Computed values

hybrid DFT (HSE06) predicts that the (0001) surface of KPt2S3 (space group R-3m) (ending in K over 3 S, from the bulk band edges) has a CBM depth below vacuum of 1.67 eV.
DFT (r2SCAN) gives the (2 1 1) facet of cubic yttrium oxyfluoride (space group F-43m) (outermost layer half a layer of YOF, subsurface YOF) an average surface energy of 1.21 J m⁻², an offset of occupied surface levels above the VB edge of 1.20 eV, an offset of the empty surface band minimum below the bulk CBM of 1.06 eV and an average tensile surface stress (τ11 + τ22)/2 of 0.6 N/m.
r²SCAN+rVV10 gives the (100) surface of C4H7N8NaO3 (space group P-1) (ending in H over HON, from the bulk band edges) a CBM depth below vacuum of 2.75 eV.
hybrid DFT (HSE06) predicts that a defect pair of an interstitial H atom and Sr substituting for Zr in baddeleyite (zirconium dioxide) (remark: the host may rearrange around Sr_Zr–H_i(+2); a lower state of Sr_Zr–H_i(+2) may be missing; the host may rearrange around Sr_Zr(0)) has a complex binding energy (positive means attraction) for Sr_Zr^{×} + H_i^{•} + h⁺ -> (Sr_Zr-H_i)^{••} of 0.59 eV.